Calculated properties

Ni3Sn (I4/mmm), biaxially strained by -3% in the (110) plane, cell otherwise fixed by PET-MAD-S 1.6 (machine-learned potential) (remark: without LO-TO splitting) -> highest-frequency Γ mode without LO–TO splitting 297 1/cm
full-Heusler ZrRu2Sn, biaxially strained by +1% in the (001) plane, cell otherwise fixed by HISS (remark: without LO-TO splitting) -> highest-frequency Γ mode without LO–TO splitting 231 1/cm
kesterite CZGS by HSE06 hybrid DFT (remark: without LO-TO splitting) -> highest-frequency Γ mode without LO–TO splitting 382 1/cm
Y2Fe2Ga (Immm), at the lattice parameters of Y2Ru2Ga by r2SCAN meta-GGA (remark: without LO-TO splitting) -> highest-frequency Γ mode without LO–TO splitting 208 1/cm
MnRh2Al3 (P4/mmm), (001) biaxial strain, ε = -0.75% by DFT (PBEsol) (remark: without LO-TO splitting) -> highest-frequency Γ mode without LO–TO splitting 410 1/cm
Nb2Ru3Co (R-3m) by MACE-MPA-0 (machine-learned potential) (remark: without LO-TO splitting) -> highest-frequency Γ mode without LO–TO splitting 273 1/cm
LuCoIrGe2 (I-4m2) by r2SCAN meta-GGA (remark: without LO-TO splitting) -> highest-frequency Γ mode without LO–TO splitting 303 1/cm
Hf2InN (P63/mmc), (11-20) biaxial strain, ε = +1% by PET-MAD-S 1.6 (machine-learned potential) (remark: without LO-TO splitting) -> highest-frequency Γ mode without LO–TO splitting 526 1/cm